DFT results

With DFT-HSE06, we obtain for the (101̄0) surface of CaScSe₂ (space group R3̄m, no. 166) (3.4 Å thick film) (remark: doubtful: it includes the strain energy of another functional's geometry) an E_surf of 0.87 J/m2.
With MACE-MPA-0 (machine-learned potential), we obtain for the point defect Ti(Ta) in Ta₂WMo₂Si₃ (space group C2/c, no. 15) (on 1 of 8 sublattice sites) a substitutional energy of -0.66 eV.
Calculations on CsAsH (space group C2/m) with DFT-PBEsol yield a theoretical maximum gap around the Fermi energy of 0.511 eV and a theoretical energy gap between occupied and unoccupied states of 0.511 eV.
Calculations on MgTiIrAl (space group F4̄3m, no. 216) with DFT (LDA) yield a theoretical maximum gap around the Fermi energy of 0.867 eV and a theoretical energy gap between occupied and unoccupied states of 0.867 eV.
Calculations on a (0001)-cut slab of Ru₂Co₅ (roughly 14 Å in thickness, a {111} face of the cubic parent, outermost ruthenium substituted with iron) with DFT-r2SCAN yield an E_vac − EF of 4.72 eV.
With EV93, we obtain for the (110) surface of MoPtPdNi (space group P4mm, no. 99) (3.8 Å thick film) an E_vac − EF of 4.18 eV.
Calculations on the point defect Caᵢ⁰ in SrCa₂Pt (space group Pnma, no. 62) (32 atoms per supercell) with DFT-r2SCAN (remark: doubtful: the moment doesn't fit the electron count, so bands are partly filled on this k-mesh) yield a net μ_spin per cell of 1.75 Bohr magnetons and a maximum local spin moment of 0.045 Bohr magnetons.
With DFT-r2SCAN, we obtain for the (101) surface of Pd₅Cu₄ (space group I4/mmm, no. 139) (13.4 Å thick film) an average distance from each atom to its closest neighbor of 2.579 Å, an extent of the slab's atomic coordinates along the surface normal of 12.13 Å and a closest atom–atom distance of 2.495 Å.
With DFT-PBEsol, we obtain for the (11-20) surface of YCo2Zn (space group R3m) (4.0 Å film) an E_surf of 1.72 J/m2.
Calculations on the (101) surface of La3Ti2N6 (space group I4/mmm) (3.9 Å film) with DFT-r2SCAN yield an average distance from each atom to its closest neighbor of 2.062 Å, an extent of the slab's atomic coordinates along the surface normal of 3.148 Å and a closest atom–atom distance of 1.853 Å.
Calculations on Cd₄AlZn₇S₁₂ (space group Cm, no. 8) (two solute atoms near each other) with MACE-MPA-0+D3(BJ) (machine-learned potential) yield a pair interaction energy (negative = attractive) of 0.507 eV.
Calculations on MgCd2SeTe2 (space group Cm) with TASK yield a theoretical maximum gap around the Fermi energy of 2.420 eV and a theoretical energy gap between occupied and unoccupied states of 2.420 eV.